First-principles data

MgBe₂Zn₂S₅ (R3m) / DFT-PBEsol / minimum optical phonon frequency ω_min at the Γ point (imaginary modes negative): 45.78 cm-1
Ni₃In (I4/mmm) / DFT-PBEsol / minimum optical phonon frequency ω_min at the Γ point (imaginary modes negative): 150.9 cm-1
Zn₃STe₂ (Imm2) / DFT-PBEsol / minimum optical phonon frequency ω_min at the Γ point (imaginary modes negative): 54.15 cm-1
MgPb2I6 (C2/m) / rVV10 / minimum optical phonon frequency ω_min at the Γ point (imaginary modes negative): 13.69 cm-1